Simulation summary

Fddd Ag2SO4(011) on Fd-3m Ge(110); r²SCAN+rVV10 with HSE06 band edges; valence offset (film less substrate): -2.18 eV; conduction offset (film less substrate): 0.314 eV
NbSi2(0001) with a CoSi2(111) overlayer; r²SCAN+rVV10; work of separation: 3.07 J/m²; shortest distance across: 2.32 Å; contact potential: 1.03 eV
film of BaZrO3(110) on CuScS2(11-20); r²SCAN+rVV10 with HSE06 band edges; valence offset (film less substrate): -3.01 eV; conduction offset (film less substrate): -0.184 eV
bcc W(100)/triclinic HfZrO4(001) [baddeleyite (001)] interface; r²SCAN+rVV10 with HSE06 band edges (remark: this method failed a lab check: a barrier's change between two metals on one substrate); electron barrier: 1.44 eV; hole barrier: 3.93 eV
Cu3TaTe4(110) with a Lu2O3(110) overlayer; r²SCAN+rVV10; work of separation: 0.779 J/m²; shortest distance across: 1.92 Å; interface dipole: -0.951 eV
P42/mnm TaO2(100) on C2/c Ba2ZnO3(010); r²SCAN+rVV10 (remark: this method failed a lab check: work of separation); work of separation: 0.449 J/m²
MgO(100) with an InGaSb2(001) [zincblende (100)] overlayer; r²SCAN+rVV10; work of separation: 0.428 J/m²; shortest distance across: 1.98 Å; interface dipole: 1.11 eV
ZrSiO4(110) with a TiO2(100) (P4_2/mnm) overlayer, coincidence cell 2; r²SCAN+rVV10; work of separation: 1.96 J/m²; shortest distance across: 1.94 Å; interface dipole: -0.118 eV
FeAl3Si2(001) with a Na(110) overlayer, coincidence cell 2; r²SCAN+rVV10; work of separation: 1.51 J/m²; shortest distance across: 3.05 Å; contact potential: -1.70 eV
I4mm Pb2ZrTiO6(110) [perovskite (100)] on P4mm PbTiO3(100); r²SCAN+rVV10 with HSE06 band edges; valence offset (film less substrate): 0.0116 eV
hexagonal Si3N4(10-10) with a Nb(110) overlayer; r²SCAN+rVV10; shortest distance across: 2.10 Å; interface dipole: -0.0909 eV
Zn(0001) in contact with Mo2C(101); r²SCAN+rVV10; work of separation: 2.58 J/m²; work of adhesion (at most twice the metal's surface energy): 1.15 J/m²; contact angle: 0 degrees; spacing: 1.65 Å
film of tetragonal BaTiO3(100) on BaCu2Se2(001), coincidence cell 2; r²SCAN+rVV10 with HSE06 band edges; valence offset (film less substrate): -3.16 eV; conduction offset (film less substrate): -1.57 eV
CrB4(101) with a SiTe2(01-11) overlayer; r²SCAN+rVV10; work of separation: 1.27 J/m²; shortest distance across: 2.04 Å; contact potential: -1.16 eV
Mo2B(001)/SnO(001) interface; r²SCAN+rVV10 with HSE06 band edges (remark: this method failed a lab check: a barrier's change between two metals on one substrate); electron barrier: -0.305 eV; hole barrier: 0.548 eV
Lu deposited on a-SiO2; DFT (r2SCAN) (remark: a learned potential made the glass); effective work function: 3.29 eV; work function of the parted electrode: 2.98 eV; unrelaxed work of separation: 3.99 J/m²
MoSi2(110)/InSe(0001) (P6_3/mmc) interface; r²SCAN+rVV10 with HSE06 band edges (remark: this method failed a lab check: a barrier's change between two metals on one substrate); electron barrier: -0.138 eV; hole barrier: 1.26 eV
bilayer with GaS on top of MoTe2; r²SCAN+rVV10; binding energy: 14.4 meV/Å²; spacing: 3.74 Å; interface dipole: -0.0268 eV
film of GaAs(110) on NaBr(100); r²SCAN+rVV10 with HSE06 band edges; valence offset (film less substrate): 2.23 eV; conduction offset (film less substrate): -1.81 eV
Sc6Fe2Pb [Immm]; DFT (r2SCAN); formation energy: -0.2 eV per atom
D022 niobium trialuminide; DFT (r2SCAN); shear modulus: 115 GPa; Young's modulus: 269 GPa
cubic La2O3(110) with a MgSe(100) overlayer; r²SCAN+rVV10; work of separation: 0.798 J/m²; shortest distance across: 1.92 Å; interface dipole: 1.79 eV
Ca3SnO(110) with a Ca(110) overlayer; r²SCAN+rVV10 (remark: this method failed a lab check: work of separation); work of separation: 1.09 J/m²
P21/c MoO2(10-1) on Fm-3m ZrO2(110), fit 3; r²SCAN+rVV10 (remark: this method failed a lab check: work of separation); work of separation: 1.63 J/m²
TiNi6Cu [No. 123]; DFT (r2SCAN); density: 8.70 g/cm³; energy above competing phases: 42 meV/atom; cohesive energy: 4.75 eV/atom; states at Fermi level: 0.79 per eV per atom
Ag(001) in contact with SrHfO3(001); r²SCAN+rVV10; spacing: 2.31 Å
Al(100)/PtP2(100) interface; r²SCAN+rVV10 with HSE06 band edges (remark: this method failed a lab check: a barrier's change between two metals on one substrate); electron barrier: 0.984 eV; hole barrier: 0.774 eV
TaO2(110)/CaAgP(10-10) interface; r²SCAN+rVV10 with HSE06 band edges (remark: this method failed a lab check: a barrier's change between two metals on one substrate); electron barrier: 0.121 eV; hole barrier: 0.0206 eV
film of hexagonal GaN(11-20) on BeTe(110); r²SCAN+rVV10 with HSE06 band edges; valence offset (film less substrate): -1.23 eV; conduction offset (film less substrate): -0.415 eV
perovskite CaSnO3(010) with a TiIr3(100) overlayer; r²SCAN+rVV10; shortest distance across: 1.86 Å; interface dipole: 0.508 eV
HfSiO4(100) with an Y2Ge2O7(100) overlayer; r²SCAN+rVV10; work of separation: 1.40 J/m²; shortest distance across: 2.00 Å; interface dipole: -0.302 eV
Cmce Ga(111) on F-43m ZnTe(110); r²SCAN+rVV10 with HSE06 band edges (remark: this method failed a lab check: a barrier's change between two metals on one substrate); electron barrier: 1.31 eV; hole barrier: 0.723 eV